Computed values

WSSe (space group P-6m2, no. 187) (-1.6% biaxial strain in the (0001) plane) was studied in PBE+D3(BJ), where its total energy per atom referenced to zero strain equals 8.802 meV/atom and its direction-averaged in-plane stress σip (positive for tension) equals -4.632 GPa.
Within PET-OMat-S (machine-learned potential), a nanosheet of TaNbS₂Se₂ (+2% uniaxial strain along a shortest lattice vector) is found to have a total energy per atom referenced to zero strain of 3.413 meV/atom and a 2D uniaxial stress σ (positive in tension) of 1.542 N/m.
Within PET-OMat-S (machine-learned potential), WMoRu₆ (space group P-6m2, no. 187) (+2% biaxial strain in the (0001) plane) is found to have a total energy per atom referenced to zero strain of 17.75 meV/atom and a direction-averaged in-plane stress σip (positive for tension) of 9.206 GPa.
wurtzite GaN (space group P6₃mc, no. 186) (+1.5% uniaxial strain along [11-20]) was studied in RPBE, where its total energy per atom referenced to zero strain equals 2.067 meV/atom and its uniaxial stress (+ tensile, − compressive) equals 3.879 GPa.
Within r²SCAN+rVV10, AlOCl (space group Pmmn, no. 59) (+1% uniaxial strain along [100]) is found to have a total energy per atom referenced to zero strain of 0.820 meV/atom and a uniaxial stress (+ tensile, − compressive) of 1.941 GPa.
Within MACE-MPA-0 (machine-learned potential), Cr2TeO6 (space group P42/mnm) (+0.75% biaxial strain in the (001) plane) (remark: not the ground state) is found to have a total energy per atom referenced to zero strain of 1.177 meV/atom and a direction-averaged in-plane stress σip (positive for tension) of 2.297 GPa.
Within PET-OMAD-S (machine-learned potential), wurtzite SiGe (space group P6₃mc, no. 186) (-4.5% uniaxial strain along [11-20]) is found to have a total energy per atom referenced to zero strain of 18.40 meV/atom and a uniaxial stress (+ tensile, − compressive) of -6.234 GPa.
In₂AlGaO₆ (space group R3, no. 146) (+1% biaxial strain in the (0001) plane) was studied in PBEsol, where its total energy per atom referenced to zero strain equals 2.569 meV/atom and its direction-averaged in-plane stress σip (positive for tension) equals 4.119 GPa.